Crystal; Space group; Theory; Result
LaZnAg3Si2; Amm2; PBEsol; "density 7.688 g/cm³; mean distance to the nearest neighbour 2.586 Å; lattice constant a 4.172 Å; lattice constant b 4.221 Å; lattice constant c 14.33 Å; mean distance from the Zn site to its 2 nearest neighbours 2.567 Å"
Y2Hf2Co3; R-3m; r2SCAN; "density 8.646 g/cm³; mean distance to the nearest neighbour 2.668 Å; lattice constant a 4.311 Å; lattice constant c 25.47 Å; mean distance from the Co site to its first shell of neighbours 2.869 Å"